Calculated properties

Mg8RhAg2 (space group Immm, no. 71) by DFT (r2SCAN) => plasma frequency 5.19 eV, rms Fermi velocity 8.15 ×10⁵ m/s, resistivity times mean free path 15.5 ×10⁻¹⁶ Ω m², lowest plasma frequency 4.11 eV, highest plasma frequency 6.23 eV, resistivity times mean free path along best axis 11.2 ×10⁻¹⁶ Ω m²